At the hybrid DFT (HSE06) level, AgGaSeTe (I212121) shows a calculated band gap of 1.29 eV.